- CuPtPS2 in No. 36: PET-MAD-S 1.6 (machine-learned potential) K_0 112 GPa
- CaAu2In intermetallic in No. 123: PET-OMAD-S (machine-learned potential) K_0 70 GPa
- Ti2TaAl9 intermetallic in No. 69: EAM (force field) (remark: doubtful: it relaxed to a cell whose proportions differ from the given one's by over 8%) K_0 81 GPa
- ZrSnSe4 (zirconium tin selenide) in No. 10: rVV10 K_0 35 GPa